Computed values

| Crystal | Functional | Remark | Shortest adatom–Ir bond length at the global-minimum site [angstrom] | Adatom height at the lowest-energy site, relative to the outermost atom of the clean surface [angstrom] | Bader charge q in the most favorable site [e] | Magnitude of the adatom's Hirshfeld magnetic moment (spin only) at the lowest-energy site [Bohr magnetons] | hcp-hollow energy minus fcc-hollow energy [eV] |
|---|---|---|---|---|---|---|---|
| a single Ti adatom on Ir(111) under 3% of biaxial tension | r²SCAN+rVV10 | the program warned about an electronic state | 2.37 | 1.66 | 1.35 | 0.00 | -0.335 |